DFT results

the study of adsorption in HSE06+D4 (starting from r2SCAN+rVV10's structures) run on CuGaSiTe4 (I-4), (100) surface, slab: large finished: E_ads of CO (HSE06+D4) = -0.83 eV
the study of adsorption in HSE06+D4 (starting from r2SCAN+rVV10's structures) run on HgAl2S4 (311) (Fd-3m) finished: E_ads of CO (HSE06+D4) = -0.77 eV